Calculated properties

NbFeGe$_{2}$ (Pbam, No. 55) | r²SCAN | largest atomic moment: 2.43 μB | magnetisation: 0.00 T | size of the spin polarisation at Fermi level: 0.00 % | lead of parallel spins over the best other order: -29 meV per magnetic atom